Calculated properties

Crystal; Space group; Case; Functional; Remark; Result
Ga2TeSe; -; sheet; r2SCAN meta-GGA; doubtful; ionisation energy 5.71 eV
AlPt3; I4/mcm; (101) face, 8.9 Å film; DFT (PBEsol); -; average DOS within approximately ±0.2 eV of the Fermi level 0.872 states/eV per atom
Pt3TeSe5; Cm; -; PBE+D3(BJ); -; "length of lattice vector a 11.80 Å; b-axis length 3.819 Å; cell parameter along the c axis 8.244 Å"
PbSnNF; Pmm2; sheet, 3 layers; rev-vdW-DF2; doubtful; E_vac − EF 5.16 eV